DFT results

- GaAl3P2Sb2 (R3m): PET-MAD-S 1.6 (machine-learned potential) bulk modulus 61 GPa
- ordered Ta3Mo0.5W1.5 (Amm2, #38): PET-MAD-S 1.6 (machine-learned potential) bulk modulus 169 GPa
- ordered Cd0.6Zn0.4S0.2Se0.8 (R3m, #160): Stillinger-Weber (force field) bulk modulus 60 GPa
- ordered AlP0.25As0.75 (I-42m, #121): r2SCAN meta-GGA bulk modulus 80 GPa
- TlTeS (P1, #1): MACE-MPA-0 (machine-learned potential) bulk modulus 14 GPa
- IrMnTe (F-43m, #216): MACE-MPA-0 (machine-learned potential) bulk modulus 124 GPa
- AgAuMgBa (R3m, #160): DFT (PBEsol) bulk modulus 42 GPa
- AgPd2Sb (Fm-3m, #225): DFT (PBEsol) bulk modulus 146 GPa
- HfSiC2 (Cm, #8): DFT (PBEsol) bulk modulus 174 GPa
- VNbTi4Si4 (P4/m, #83): PET-OMat-S (machine-learned potential) bulk modulus 157 GPa
- Li2CuSbS4 (I-4): DFT (PBEsol) bulk modulus 41 GPa
- Ge5C3 (R3m): HSE06 hybrid DFT bulk modulus 72 GPa
- ordered Cd0.5Hg0.25Zn0.25Se (P-4m2, #115): DFT (PBEsol) bulk modulus 55 GPa
- AlHf4C2As (P-6m2, #187): DFT (PBEsol) bulk modulus 155 GPa
- GaZn2CuSr (Imm2, #44): PET-MAD-S 1.6 (machine-learned potential) bulk modulus 60 GPa
- CdPd2Pt2 (Immm, #71): PET-OMat-S (machine-learned potential) bulk modulus 167 GPa
- Sc4NS3 (Cmmm, #65): DFT (PBEsol) bulk modulus 123 GPa
- ordered Al0.5Ga0.5NbSb (P-4m2, #115): PET-OMat-S (machine-learned potential) bulk modulus 115 GPa
- ZnAu2MgBa (I-4m2, #119): DFT (PBEsol) bulk modulus 59 GPa
- ordered Cd0.75Zn0.25Te (P3m1, #156): HISS bulk modulus 44 GPa
- ordered Hg0.25Zn0.75S0.75Se0.25 (R3m, #160): PET-OMat-S+D3(BJ) (machine-learned potential) bulk modulus 67 GPa
- La2CdSi (Pmmm): DFT (PBEsol) bulk modulus 57 GPa
- nickel monoboride (Cmcm, #63): DFT (PBEsol) bulk modulus 283 GPa
- Al3B4N7 (R3m): DFT (PBEsol) bulk modulus 267 GPa